Simulation summary

trigonal V2N (space group P-31m), Re diffusion by exchange with a vacancy, on V's site, paired with a vacancy of V
functional: PBEsol on r2SCAN geometries
remark: the same calculation in r2SCAN missed its lab check
activation energy for diffusion with a frozen-in vacancy concentration: 3.04 eV

trigonal Ta2N (space group P-31m), Be diffusion by exchange with a vacancy, on Ta's site, paired with a vacancy of Ta
functional: optB86b-vdW on r2SCAN geometries
remark: the same calculation in r2SCAN missed its lab check
activation energy for diffusion with a frozen-in vacancy concentration: 2.80 eV

cubic AlRu (space group Pm-3m), Nb diffusion by exchange with a vacancy, on Al's site, paired with a vacancy of Al
functional: optB86b-vdW on r2SCAN geometries
remark: the same calculation in r2SCAN missed its lab check; the vacancy wasn't relaxed in its final electronic state
activation energy for diffusion with a frozen-in vacancy concentration: 3.59 eV

hexagonal Pd2Si (space group P-62m), Ru diffusion by exchange with a vacancy, on Pd's site, paired with a vacancy of Pd
functional: PBEsol on r2SCAN geometries
remark: the same calculation in r2SCAN missed its lab check
activation energy for diffusion with a frozen-in vacancy concentration: 1.40 eV

hexagonal Ti3SiC2 (space group P6_3/mmc), Zn diffusion by exchange with a vacancy, on Si's site, paired with a vacancy of Si
functional: optB86b-vdW on r2SCAN geometries
remark: the same calculation in r2SCAN missed its lab check
activation energy for diffusion with a frozen-in vacancy concentration: 0.83 eV

orthorhombic Ni2Si (space group Pnma), Li diffusion by exchange with a vacancy, on Ni's site, paired with a vacancy of Ni, axes b < a < c
functional: r²SCAN
remark: this method missed its lab check
activation energy for diffusion with a frozen-in vacancy concentration: 1.28 eV

cubic TiRu (space group Pm-3m), Na diffusion by exchange with a vacancy, on Ti's site, paired with a vacancy of Ti
functional: PBEsol on r2SCAN geometries
remark: the same calculation in r2SCAN missed its lab check; may not be converged with the cell's size; an upper bound
activation energy for diffusion with a frozen-in vacancy concentration: 3.06 eV

tetragonal Al3Ru2 (space group I4/mmm), Ir diffusion by exchange with a vacancy, on Al's site, paired with a vacancy of Al
functional: RPBE on r2SCAN geometries
remark: the same calculation in r2SCAN missed its lab check; an upper bound
activation energy for diffusion with a frozen-in vacancy concentration: 0.54 eV